DFT results

Formula; Space group; Method; Average distance from the W site to its first coordination shell [Å]
WSTe; #6; rev-vdW-DF2; 2.545
W2F5; C2/c; LDA; 2.021